Co4Ag3 in R-3m, no. 166, ε_[11-20] = +0.75%, uniaxial by DFT (PBEsol) -> net magnetic moment 0.96 μB per atom
FeNi9Zn2 in P4/mmm, no. 123 by PBEsol+SOC -> net magnetic moment 0.53 μB per atom
Ir3Fe3Cu2 in Cmmm by DFT (LDA) -> net magnetic moment 1.10 μB per atom
SrCoNiP2 in C2 by DFT (PBEsol) -> net magnetic moment 0.07 μB per atom
FePtNi in Amm2, no. 38 by DFT (r2SCAN) -> net magnetic moment 1.39 μB per atom
Hf2VS4Se2 in P3m1, no. 156 by r2SCAN+D3(BJ) -> net magnetic moment 0.11 μB per atom
Co2Pt3Ni2 in I4mm, no. 107, ε_[110] = -1.2%, uniaxial by hybrid DFT (HSE06) (remark: doubtful: the cell isn't fully relaxed) -> net magnetic moment 1.03 μB per atom
vanadium(II) oxide in P-62m, no. 189 by r2SCAN+SOC (remark: doubtful: the run may have ended in a false, metastable or unconverged electronic or spin state) -> net magnetic moment 0.51 μB per atom
CrAs2 in Pnn2, at 7.5 GPa by DFT (r2SCAN) -> net magnetic moment 0.00 μB per atom
gadolinium oxide fluoride in Cmme, no. 67 by PBEsol+U -> net magnetic moment 0.00 μB per atom
Mn5Au in P-62m, no. 189 by DFT (r2SCAN) (remark: doubtful) -> net magnetic moment 0.62 μB per atom
YMn2Co2 in I4/mmm, no. 139 by vdW-DF2 (remark: doubtful) -> net magnetic moment 0.00 μB per atom
Fe3Ni in Immm, no. 71, at the lattice parameters of Fe3Pt by DFT (LDA) -> net magnetic moment 2.18 μB per atom
Ni12MgSi3 in P4/mmm by WC -> net magnetic moment 0.00 μB per atom
Nb2RuIrO8 in Imm2, +0.5% biaxial strain in the (001) plane by DFT (r2SCAN) -> net magnetic moment 0.08 μB per atom
Ag2Cr3TaS8 in R-3m, no. 166, 120-degree spin ordering by sX-LDA -> net magnetic moment 0.00 μB per atom